crystal, system, method, nuclear quadrupole coupling constant of ¹¹B [MHz], Voronoi spin population of the atom [electrons]
hexagonal boron nitride, "N(B)-V(B) complex, at the measured lattice, charge +1, spin 1, about C2v symmetry, nucleus: B with 3 N at 1.47 to 1.48 Å, 2.46 Å from the atom with the most spin", r2SCAN on HSE06 geometries, 3.17, 0.064